Computed values

The etch step (*N)SiF3 + ClF3(g) → *N(ClF2) + SiF4(g) (ClF3 breaking the last Si-N back bond; once the site has reacted with 2 HF) on amorphous Si3N4 with 4.3 F and 4.3 NH per nm² (at the Si that starts bonded to F at 1.57, F at 1.58, F at 1.58 and N at 1.67 Å, whose 1.67 Å bond breaks, 1.16 nm² cell) was studied in r2SCAN+rVV10 (remark: its edge-sharing tetrahedra may be unusually reactive; one patch of a glass that a learned potential made; one site of one small amorphous model; the surface is metastable, as it has a lower form), where its N–Cl distance of the newly created bond at the product geometry equals 1.61 Å.